First-principles data

TiCu₃CsSe₄ (P2₁/m, monoclinic) (temperature: 300, mass of: Cs, mass: 1.0) was studied in Boltzmann equation in r²SCAN, with Cs's mass set to 1, where its average frequency-normalised phonon broadening at room temperature from Boltzmann transport in r2SCAN with a modified mass for one element equals 10 %.